Simulation summary

Calculations on orthorhombic PrYO3 (#62) with DD-r²SCANH (remark: 4f levels left out) yield a computed band gap of 7.3 eV.

Calculations on triclinic Li4P2O7 (#2) with G0W0 from r²SCAN, before the exciton yield a computed band gap by G0W0, before the exciton of 9.61 eV.